{"formula": "tetragonal Rb4SSe", "sg": "P4/mmm", "xc": "LAK", "formation energy [eV per atom]": -1.25}
{"formula": "Al5NAs3Sb", "sg": "Cm", "xc": "DFT (r2SCAN)", "formation energy [eV per atom]": -0.54}
{"formula": "Mg3Rh2Cu", "sg": "Cmmm", "xc": "PET-OMat-S (machine-learned potential)", "formation energy [eV per atom]": -0.40}
{"formula": "Cu2HgPbS4", "sg": "I-42m", "xc": "r2SCAN+SOC", "remark": "doubtful: it includes the strain energy of another functional's geometry", "formation energy [eV per atom]": -0.30}
{"formula": "rhombohedral Pb3Bi2Te6", "sg": "R-3m", "xc": "r2SCAN+rVV10+SOC", "formation energy [eV per atom]": -0.30}
{"formula": "trigonal TiSn2O6", "sg": "P-31m", "xc": "DFT (LDA)", "formation energy [eV per atom]": -2.40}
{"formula": "rhombohedral In7P2As5", "sg": "R3m", "xc": "r2SCAN+D3(BJ)-ATM", "formation energy [eV per atom]": -0.36}
{"formula": "monoclinic KAgO2", "sg": "C2/c", "xc": "MS1", "formation energy [eV per atom]": -0.81}